DFT results

Compound; Space group; Case; Theory; Result
CaNi₃; R3̄m; -; DFT-r2SCAN; V/N 14.2 Å^3/atom
Hf₂ZrNbN₄; I4̄m2; -; HSEsol; electronic DOS in a window of about ±0.2 eV centered on the Fermi energy 0.314 states/eV per atom
ScAlN2; P-4m2; -; DFT-r2SCAN; V/N 12.4 Å^3/atom
Rb₂AgAuH₆; I4/mmm; neutral missing Ag atom, 40-atom supercell, referenced to the pure elements; MACE-MPA-0 (machine-learned potential); defect formation energy 0.67 eV
MnFeSi₂; P4/mmm; neutral missing Si atom, 32-atom simulation cell; DFT-PBEsol; "electronic DOS in a window of about ±0.4 eV centered on the Fermi energy 0.738 states/eV per atom; spin polarisation in the vicinity of the Fermi level -23.47 %; net spin magnetization integrated over the cell 7.12 μ_B; largest local magnetic moment (spin contribution) 1.276 μ_B"
HfZrMoO₆; Cm; -; DFT (LDA); magnetic moment 0.21 Bohr magnetons per atom
Cs₂ZnF₅; P4/mmm; neutral H interstitial defect, 32-atom supercell, referenced to the pure elements; DFT-PBEsol; defect formation energy -3.18 eV
LaMoN₂; P4/mmm; -; DFT-HSE06; computed band gap 0.00 eV